DFT results

In4TeSeS2 (P3m1) by PET-OMAD-S+D3(BJ) (machine-learned potential) -> elastic constant C44 11.02 GPa